Calculated properties

C14H18Cl2N2O2 (space group P-1)
functional: r2SCAN+rVV10
E_f: -0.3 eV atom⁻¹

tetragonal K2MnBr5 (space group I4mm, no. 107)
functional: r2SCAN+U+rVV10
E_f: -1.4 eV atom⁻¹

Th2Al7 (space group Pbam)
functional: r²SCAN
E_f: -0.4 eV atom⁻¹

tetragonal SrAg2P4O12 (space group P4/nbm, no. 125)
functional: r²SCAN
E_f: -2.2 eV atom⁻¹